SrGeO3 (strontium germanate) [R32]; GGA-PBEsol; m_e*: 0.34 m_0
Hf2S3Se, sheet; GGA-PBEsol (remark: doubtful); CBM depth below vacuum: 5.4 eV
PtWSe4 [P2/m]; rev-vdW-DF2; density of states within about 0.2 eV of the Fermi energy: 0.538 states/eV per atom
NiHgF3 [Pm-3m], magnetic moments reversed on every other (110) plane; LDA; magnetic moment: 0.0 Bohr magnetons per atom